compound  space group  method  elastic shear modulus [GPa]  Young modulus [GPa]
Ni9Si2Sb  P4/mmm  r2SCAN  102  265